formula & space group & system & functional & remark & result \\
\hline
4H-SiC(0001̄) with one H on each top C atom, after adsorbing 6.1 H per nm² & - & removal of one surface atom as SiH3(g), 0.98 nm² slab cell & RPBE//r2SCAN+rVV10 & not checked against measurements; a rebuilt layer, which a real surface needn't reach; an upper bound; on the hexagonally stacked one of this polytype's two terraces & ΔE_rem (minimum over sites found, any ligands supplied by the surface) 2.83 eV \\
cleavage reaction N₂H₄(a) → 2 NH₂(a) on the CO-covered Rh(111) facet (9.9 CO per square nanometre) & - & slab cell with a surface area of 1.01 nm² & r2SCAN+rVV10//rev-vdW-DF2 & not checked against measurements; the slab's lower magnetic state isn't used & reaction energy for separately adsorbed reactants and products -0.25 eV \\
CH₃O(ads) on Ru(101̄5) with an initial acetylacetonate coverage of 1.8 per nm² & - & 1.69 nm² cell, acac: acetylacetonate & rev-vdW-DF2 & this method missed its lab check on clean surfaces; the clean surface's cell may differ in width & adsorption energy difference from the bare surface (positive if weaker) -0.25 eV \\
an O vacancy with added N near the interface of amorphous HfO2 on amorphous SiO2 & - & 1.2 Å into the amorphous HfO2 from interface 1 & HSE06 & one site in one model; a metastable level; the passivant doesn't stay bonded at the defect; a nearby site is lower; a lower state of another sort isn't counted; includes a wider rearrangement of the stack; an unsure charge correction; this method missed its lab check & (+5/+4) charge transition level above the VBM of amorphous HfO₂ 1.97 eV \\
the gas-phase protolysis TiF4 + CH3C(O)OH → Ti(CH3C(O)O)F3 + HF & - & - & transition-state theory with Eckart tunneling on PW6B95-D3(BJ)//ωB97X-D3(BJ) & the same calculation in ωB97M-V missed its lab check on rates & decadic logarithm of the reaction rate constant in cm³ per molecule per second at 100 °C in the high-pressure limit -17.3; decadic logarithm of the reaction rate constant in cm³ per molecule per second at 200 °C in the high-pressure limit -16.6; decadic logarithm of the reaction rate constant in cm³ per molecule per second at 300 °C in the high-pressure limit -16.2; decadic logarithm of the reaction rate constant in cm³ per molecule per second at 400 °C in the high-pressure limit -15.8 \\
bixbyite In₂O₃ & Ia3̄, No. 206 & indium-site zinc (Zn_{In}), In site of C2 symmetry, q = 0, 1 unpaired e⁻, nd = 1×10²⁰ cm⁻³ & r2SCAN + T-matrix and Boltzmann transport & this method missed its lab check; leaves out scattering by the defect's spin or reorientation; the change in the bonds probably reaches beyond the atoms calculated; sensitive to a small gap between the defect's levels & lattice thermal conductivity at 300 K with a boundary scattering length of 20 nm 3.58 W/(m·K); lattice thermal conductivity at 300 K with a boundary scattering length of 100 nm 5.91 W/(m·K); lattice thermal conductivity at 300 K with a boundary scattering length of 1000 nm 9.93 W/(m·K) \\
monoclinic HfO2 & P21/c & Ti on Hf's site next to a vacancy of O, on the O site with 4 Hf neighbours at a mean 2.20 Å, net spin 1 μB at charge -1 and 2 μB at charge -2 & HSE06 & such barriers missed their lab check, and real ones can be far lower & classical e⁻ capture barrier (CCD curve crossing, q_initial = -1) 0.02 eV; Marcus activation energy for electron capture by the defect in charge state -1 0.02 eV \\
gas-phase reaction Hf(CH₃O)₂Cl₂ + CH₃OH → Hf(CH₃O)₃Cl + HCl & - & - & r2SCAN-D4//ωB97X-D3(BJ) & the same calculation in ωB97M-V missed its lab check on transition metals' reaction enthalpies & heat of reaction ΔH at 298 K 25.4 kJ/mol \\
amorphous Zn2SiO4 & - & reaction Zn-O + CH3OH → Zn-OCH3 + H-O of one molecule with one Zn-O bond, at one 1.94 Å bond picked for a low transition state, with the attacked Zn bonded to 4 O, and the leaving O to 1 Si and 2 Zn at angles of 91° and 164° to the bond, before the molecule comes & r2SCAN+rVV10 & a learned potential made the glass & net atomic charge on the attacked Zn (Bader) 1.38 e; AIM charge on the departing oxygen atom -1.50 e \\
MnCl₂ surface with (101̄4) orientation & - & reaction Mn(N2H4)* + 2 Cl* → Mn vacancy + MnCl2(N2H4)(g) at a top Mn atom (originally bonded to 5 Cl), 1.58 nm² slab cell & RPBE//r2SCAN+rVV10 & not checked against measurements & ΔE_des of the etch product 0.84 eV \\
the aqueous equilibrium [Co(H2O)6]²⁺ + C10H8N2 ⇌ [Co(C10H8N2)(H2O)4]²⁺ + 2 H2O & - & ligand, in any protonation state: 2,2′-bipyridine & LC-ωPBE-D3(BJ)/SMD//B3LYP-D4 with no outer waters & the same calculation in ωB97M-V/SMD missed its lab check; the method's mean absolute error on like measurements is 10.4 log units & log₁₀ K_bind (25 °C) 12.7 \\
the reaction SiI3* → SiI2* + I* on Co/Si-terminated CoSi(100) precovered with 7.7 O per nm² & - & 1.17 nm² cell & rev-vdW-DF2 & this method missed its lab check on clean surfaces' barriers; the surface itself rearranges; the layer rearranges into a lower form than its reference; the layer has a lower arrangement that the search missed; the saddle has no imaginary mode on a rigid slab; counts from the reactant's rearranged layer & energy barrier for the surface reaction from the adsorbed initial state 0.32 eV \\